{"formula": "Pb4MnSe2Te3", "sg": "I4mm", "xc": "PBEsol+U", "remark": "not the ground state", "largest spin moment on one atom [μB]": 4.606}
{"formula": "melilite-type Sr2MnGe2OS6", "case": "FM ordering", "xc": "EV93", "largest spin moment on one atom [μB]": 4.292}
{"formula": "SrCuCrS3", "sg": "Cmcm", "case": "spins up-up-down", "xc": "r²SCAN", "largest spin moment on one atom [μB]": 2.815, "energy relative to the parallel start [meV per Cr atom]": 16.19}
{"formula": "yttrium iron garnet (Y3Fe5O12)", "experimental value": "ordered moment = 3.75 μB (garnet, for Fe, octahedral (a) site, polarized neutron diffraction)", "xc": "HSE06", "remark": "doubtful: the run may have ended in a false, metastable or unconverged electronic or spin state", "largest spin moment on one atom [μB]": 4.077}
{"formula": "W2MoVTe8", "sg": "P3m1", "xc": "r2SCAN+rVV10", "largest spin moment on one atom [μB]": 1.210}
{"formula": "Y6IrO12", "sg": "R-3", "case": "+3% uniaxial deformation along [0001]", "xc": "PBEsol", "largest spin moment on one atom [μB]": 1.551, "energy relative to the unstrained cell [meV/atom]": 6.527, "uniaxial stress, positive in tension [GPa]": 5.226}
{"formula": "In2MnSn2S6", "sg": "C2/m", "xc": "HSE06", "largest spin moment on one atom [μB]": 4.450}
{"formula": "W3VTe8", "sg": "P-6m2", "xc": "HSE06", "largest spin moment on one atom [μB]": 1.454}
{"formula": "β-oxygen (O)", "case": "ε_biax = +1% in the (0001) plane", "xc": "r2SCAN+D3(BJ)+SOC", "largest spin moment on one atom [μB]": 0.832, "largest orbital moment on one atom, in size [μB]": 0.000}
{"formula": "Fe2AgS4", "sg": "Fd-3m", "xc": "HSE12s", "remark": "not the ground state", "largest spin moment on one atom [μB]": 3.189}
{"formula": "Li2MnCl4", "sg": "I-42m", "case": "spins up-up-down", "xc": "MS0", "largest spin moment on one atom [μB]": 4.503, "energy relative to the parallel start [meV per Mn atom]": -0.466}
{"formula": "GdNbO4", "sg": "C2/c", "case": "ε_biax = +3% in the (001) plane", "xc": "PBEsol+U", "largest spin moment on one atom [μB]": 6.849}
{"formula": "Rb2UBr6", "sg": "Fm-3m", "case": "ε_biax = +3% in the (001) plane", "xc": "r²SCAN", "largest spin moment on one atom [μB]": 2.127, "energy relative to the unstrained cell [meV/atom]": -34.64, "mean in-plane stress, positive in tension [GPa]": 0.346}
{"formula": "C4H8CuN2O4", "sg": "P21/c", "case": "at 4 GPa", "xc": "rVV10", "largest spin moment on one atom [μB]": 0.605}
{"formula": "Eu3SnZnTe5", "sg": "R3m", "case": "at 2 GPa", "xc": "HSE06", "largest spin moment on one atom [μB]": 6.958}
{"formula": "Sr2LaFe3O9", "sg": "P-3m1", "case": "+1% (0001) biaxial strain, out-of-plane dimension fixed", "experimental value": "unstrained Sr2LaFe3O9 (phase not stated): ordered moment = 2.8 μB (for Fe, Fe5+ site, charge-ordered state, approximate, neutron diffraction)", "xc": "HSE06", "largest spin moment on one atom [μB]": 3.906}